Within PBEsol+DMFT, the (100) surface of Zr2TiGa2 [P4/mbm] (10.5 Å film) is found to have a largest local d moment surviving at long times in the paramagnet of 0.764 μB, a maximum equal-time d-shell moment of 1.765 μB and a mass enhancement m*/m of 1.330.

Within PBEsol+DMFT, S substituting for P in LaTiPO [P4/nmm] (1 in 8) is found to have a largest local d moment surviving at long times in the paramagnet of 0.250 μB and a maximum equal-time d-shell moment of 1.633 μB.

A (110)-oriented surface of Cl₆Cs₂MnTl [Fm-3m] (t_film = 7.5 Å) was studied in PBEsol+DMFT, where its largest local d moment surviving at long times in the paramagnet equals 4.072 μB and its maximum equal-time d-shell moment equals 4.157 μB.

A neutral interstitial hydrogen atom in As₂Cr₂Sr [I4/mmm] (25-atom simulation cell) was studied in PBEsol+DMFT (remark: not the ground state), where its largest local d moment surviving at long times in the paramagnet equals 3.178 μB and its maximum equal-time d-shell moment equals 3.525 μB.